- rock salt Al0.75Sc0.25N with Mg on 2.08% of the cation sites and Hf on 2.08% of the cation sites, stress-free, one quasi-random Al34Sc12HfMgN48 cell: r2SCAN+rVV10 effective coordination number of Hf 5.9, mean bond length of Hf 2.130 Å, effective coordination number of N 5.8, mean bond length of N 2.084 Å